First-principles data

* diamond cubic Si (Fd-3m), defect pair of a substitutional Zn atom and the Cr interstitial (Zn_Si–Cr_i), charge -1, spin 5/2, about C3v symmetry, nucleus: Si with 4 Si at 2.32 to 2.36 Å, 4.83 Å from the atom with the most spin, mean of 3 alike: PBEsol on HSE06 geometries (remark: the isotropic part lacks core polarization) ²⁹Si a_iso -9.73 MHz, anisotropic ²⁹Si hyperfine constant b (A∥ = a + 2b) -0.67 MHz
* ZrSiO4 (I41/amd), N on O's site next to a vacancy of O, charge 0, spin 1/2, about Cs symmetry, nucleus: Si with 4 O at 1.63 to 1.65 Å, 5.54 Å from the atom with the most spin: PBEsol on HSE06 geometries (remark: this charge is never the stable one; the isotropic part lacks core polarization) ²⁹Si a_iso -13.6 MHz, anisotropic ²⁹Si hyperfine constant b (A∥ = a + 2b) -0.44 MHz
* monoclinic ZrO2, defect pair of N at the O position and Si at the Zr position (N_O–Si_Zr), charge +2, spin 1/2, on the O site with 3 Zr at a mean 2.09 Å, about C1 symmetry, nucleus: Si with 4 O at 1.71 to 1.79 Å and 1 N at 1.84 Å, part of the defect, 1.84 Å from the atom with the most spin: hybrid DFT (HSE06) (remark: the isotropic part lacks core polarization) ²⁹Si a_iso 23.7 MHz, anisotropic ²⁹Si hyperfine constant b (A∥ = a + 2b) -0.74 MHz
* Si2N2O (Cmc2_1), defect pair of a N antisite on the O site and a N antisite on the O site (N_O–N_O), charge -1, spin 1/2, about Cs symmetry, nucleus: Si with 4 N at 1.70 to 1.73 Å, 1.7 Å from the atom with the most spin, mean of 2 alike: PBEsol on HSE06 geometries (remark: this charge is never the stable one; the isotropic part lacks core polarization) ²⁹Si a_iso 24.4 MHz, anisotropic ²⁹Si hyperfine constant b (A∥ = a + 2b) -0.82 MHz
* low quartz (SiO2), defect pair of Ga at the Si position and the Li interstitial (Ga_Si–Li_i), charge +1, spin 1/2, about C1 symmetry, nucleus: Si with 4 O at 1.59 to 1.70 Å, 1.7 Å from the atom with the most spin: PBEsol on HSE06 geometries (remark: HSE06, which gave the structure, may spread the hole too far; the isotropic part lacks core polarization) ²⁹Si a_iso 23.5 MHz, anisotropic ²⁹Si hyperfine constant b (A∥ = a + 2b) 0.24 MHz
* beta-Si3N4, defect pair of Al at the Si position and B at the Si position (Al_Si–B_Si), charge -1, spin 1/2, about Cs symmetry, nucleus: Si with 4 N at 1.73 to 1.76 Å, 3.22 Å from the atom with the most spin, mean of 2 alike: DD-PBE0 on HSE06 geometries (remark: the isotropic part lacks core polarization) ²⁹Si a_iso 3.64 MHz, anisotropic ²⁹Si hyperfine constant b (A∥ = a + 2b) -0.59 MHz
* 3C-SiC (F-43m), Cr on Si's site, 3C polytype, charge +1, spin 1/2, about D2d symmetry, nucleus: Si with 4 C at 1.88 to 1.92 Å, 3.09 Å from the atom with the most spin, mean of 4 alike: r²SCAN on HSE06 geometries (remark: the isotropic part lacks core polarization) ²⁹Si a_iso -5.37 MHz, anisotropic ²⁹Si hyperfine constant b (A∥ = a + 2b) 0.87 MHz
* zinc-blende SiGe (F-43m), Sn on Ge's site next to a vacancy of Si, an ordered alloy, charge -1, spin 1/2, about Cs symmetry, nucleus: Si with 4 Ge at 2.39 to 2.40 Å, 7.14 Å from the atom with the most spin, mean of 2 alike: PBEsol on HSE06 geometries (remark: sensitive to the k-mesh; the isotropic part lacks core polarization) ²⁹Si a_iso -3.23 MHz, anisotropic ²⁹Si hyperfine constant b (A∥ = a + 2b) -1.80 MHz
* zincblende GaP, defect pair of O at the P position and Si at the Ga position (O_P–Si_Ga), charge -1, spin 1/2, about C1 symmetry, nucleus: Si with 1 O at 1.60 Å and 3 P at 2.26 to 2.36 Å, part of the defect, 3.74 Å from the atom with the most spin: hybrid DFT (HSE06) (remark: this charge is never the stable one; rough, as it's sensitive to the k-mesh; the isotropic part lacks core polarization) ²⁹Si a_iso -4.26 MHz, anisotropic ²⁹Si hyperfine constant b (A∥ = a + 2b) -0.20 MHz
* zircon-type HfSiO4, defect pair of P at the Si position and a vacancy on the Hf sublattice (P_Si–V_Hf), charge 0, spin 1/2, about C1 symmetry, nucleus: Si with 4 O at 1.61 to 1.70 Å, 1.7 Å from the atom with the most spin: PBEsol on HSE06 geometries (remark: this charge is never the stable one; the isotropic part lacks core polarization) ²⁹Si a_iso 28.3 MHz, anisotropic ²⁹Si hyperfine constant b (A∥ = a + 2b) -0.66 MHz
* rutile GeO2, defect pair of Si at the Ge position and a vacancy on the Ge sublattice (Si_Ge–V_Ge), charge -3, spin 1/2, about C1 symmetry, nucleus: Si with 6 O at 1.76 to 1.81 Å, part of the defect, 1.8 Å from the atom with the most spin: r²SCAN on HSE06 geometries (remark: the isotropic part lacks core polarization) ²⁹Si a_iso 23.6 MHz, anisotropic ²⁹Si hyperfine constant b (A∥ = a + 2b) -0.59 MHz
* h-BN, defect pair of Si at the B position and a vacancy on the B sublattice (Si_B–V_B), at the measured lattice, charge -3, spin 1/2, about C1 symmetry, nucleus: Si with 3 N at 1.69 to 1.80 Å, part of the defect and with the most spin: DD-PBE0 on HSE06 geometries (remark: the isotropic part lacks core polarization) ²⁹Si a_iso -727 MHz, anisotropic ²⁹Si hyperfine constant b (A∥ = a + 2b) -59.0 MHz